Computed values

MgCd2Nd [Fm-3m]
functional: MACE-MPA-0 (machine-learned potential)
Mg₃Nd–Cd₃Nd mixing energy (Fm3̄m endmembers as reference): -89.65 meV atom⁻¹

calcium lead oxide CaPbO₃ [C2/m]
functional: MACE-MPA-0+D3(BJ) (machine-learned potential)
polycrystalline shear modulus in the Voigt-Reuss-Hill approximation: 33.38 GPa
E_VRH: 89.85 GPa
Poisson's ratio (Voigt–Reuss–Hill average): 0.346
longitudinal sound speed in the polycrystalline material: 4.713 km s⁻¹
polycrystalline shear wave velocity: 2.288 km s⁻¹
Debye characteristic temperature from elastic data: 307.8 K

Ga2S2Te [I41md]
functional: r²SCAN
highest Gamma-point phonon wavenumber of the calculated cell: 384.4 1/cm

cesium sodium antimonide CsNa₂Sb [R3̄m]
functional: PET-MAD-S 1.6 (machine-learned potential)
compression modulus: 12 GPa

tantalum tungsten niobium phosphide TaWNb₂P₄ [Fmm2]
functional: PET-OMat-S (machine-learned potential)
remark: without LO-TO splitting
highest optical phonon frequency at Γ: 397 1/cm

smithsonite (ZnCO₃), -3% biaxial strain in the (11-20) plane, other dimensions held
functional: HSE06+BSE
Eb (lowest direct exciton): 1.570 eV
lowest bright exciton energy: 5.998 eV
BSE refractive index at 589 nm: 1.850
observed: unstrained ZnCO3 (R-3c): refractive index = 1.7

Zr2In [I4/mmm]
functional: PBEsol
heat of formation: -0.26 eV atom⁻¹

Ag₄Au₂TaNbS₈ [P4̄m2], -3% biaxial strain in the (001) plane
functional: r2SCAN+SOC
total energy per atom referenced to zero strain: 9.981 meV atom⁻¹
average in-plane stress (σxx + σyy)/2 (tensile > 0): -2.092 GPa

manganese hafnium oxide MnHfO₃ [R3̄]
functional: mBEEF
maximum site-projected spin moment: 4.557 μB

SiBr2Cl [C2/m]
functional: HSE06+D3
theoretical minimum direct energy gap: 5.449 eV

NaSr₂AcTe₂Se₂ [P2/m]
functional: MS-B86bl
directionally averaged hole effective mass (harmonic mean): 0.597 m_e
NaSr₂AcTe₄–NaSr₂AcSe₄ mixing energy (P2/m endmembers as reference): 11.44 meV atom⁻¹

magnesium cadmium zinc selenide Mg₂Cd₂ZnSe₅ [Imm2]
functional: PET-MAD-S 1.6 (machine-learned potential)
polycrystalline shear modulus in the Voigt-Reuss-Hill approximation: 19.37 GPa
E_VRH: 51.49 GPa
Poisson's ratio (Voigt–Reuss–Hill average): 0.329
longitudinal sound speed in the polycrystalline material: 4.068 km s⁻¹
polycrystalline shear wave velocity: 2.052 km s⁻¹
Debye characteristic temperature from elastic data: 229.8 K

CuPtAl₂ intermetallic [Pmmm]
functional: r²SCAN
mass density: 9.464 g/cm³
average distance from each atom to its closest neighbor: 2.604 Å
unit-cell edge length a: 3.019 Å
b: 3.133 Å
lattice parameter c: 5.798 Å
⟨dNN⟩ (Cu site, 12-fold coordination): 2.715 Å

Li6Br2ICl3 [P1]
functional: PET-OMat-S+D3(BJ) (machine-learned potential)
polycrystalline shear wave velocity: 1.604 km s⁻¹
Debye characteristic temperature from elastic data: 190.3 K

Cd₂SnPbGe₂P₂As₂ [P1], +1.6% biaxial strain in the (100) plane
functional: PBEsol
remark: without LO-TO splitting
highest optical phonon frequency at Γ: 318 1/cm

CdAt₂ [R3̄m]
functional: optB88-vdW
CBM effective mass: 0.13 m_e